[HSE06 on r2SCAN geometries] amorphous indium zinc oxide with an atomic In:Zn ratio of 1:5, Zn atom (bonded to 4 O; 3.76 Å from the defect) at an O vacancy (charge +2; the missing O was bonded to 4 Zn; nearest metals Zn at 2.0 Å, Zn at 2.1 Å, Zn at 2.3 Å, Zn at 2.5 Å and Zn at 3.3 Å) (remark: such values missed their lab check; a learned potential made the glass; includes a lasting rearrangement of the glass): ⁶⁷Zn quadrupolar coupling constant C_Q = 17.5 MHz